Pb2CdSeTe2 (space group P3m1), neutral Te vacancy (next to 3 Cd and 3 Pb), 24-atom cell, from the pure elements by DFT (LDA) (remark: doubtful: it includes the strain energy of another functional's geometry) => formation energy E_f 2.05 eV
Ba2LaZrO6 (barium lanthanum zirconium oxide) (space group C2/m), neutral Zr antisite on the Ba site (ZrBa), relative to the pure elements, supercell of 30 atoms by hybrid DFT (HSE06) (remark: doubtful: it includes the strain energy of another functional's geometry) => formation energy E_f -6.94 eV
La2AuZn4Al3 intermetallic (space group P-4m2), neutral Au antisite on the Zn site (AuZn) (site 1 of 3), relative to the pure elements, supercell of 30 atoms by mBEEF (remark: doubtful: it includes the strain energy of another functional's geometry) => formation energy E_f -1.04 eV
RbGeO6I (space group P312), neutral native Rb interstitial (Rb(i)), relative to the pure elements, supercell of 27 atoms by r2SCAN+rVV10 => formation energy E_f -0.94 eV
Ga6N2P3As (space group P3m1), neutral N vacancy defect (VN) (site 1 of 2), relative to the pure elements, supercell of 36 atoms by DFT (LDA) (remark: doubtful: it includes the strain energy of another functional's geometry) => formation energy E_f 1.62 eV
Ti5Al2CN2 (space group R-3m), neutral Ti vacancy (next to 3 C), 40-atom cell, from the pure elements by DFT (r2SCAN) => formation energy E_f 5.77 eV
CaPd4Al6 intermetallic (space group P-6m2), neutral Al vacancy defect (VAl) (12-fold site), relative to the pure elements, supercell of 33 atoms by DFT-PBEsol => formation energy E_f 1.99 eV
LaYBC2 (space group I4mm), neutral La antisite on the Y site (LaY), relative to the pure elements, supercell of 25 atoms by optB88-vdW (remark: doubtful: it includes the strain energy of another functional's geometry) => formation energy E_f 0.29 eV